Simulation summary

According to PBEsol (partly with r2SCAN force constants) + T-matrix and Boltzmann transport, Y on Zn's site in ZnInGaO4 (R3m) (ordered model, charge +1, no free-carrier scattering, 1e20 defects/cm³) (remark: the same calculation in r2SCAN missed its lab check on dopants that give free carriers; the real, disordered material conducts heat much less well) has a mean inverse phonon lifetime at 1.5 THz from the defect mass difference alone of 0.095 ns⁻¹.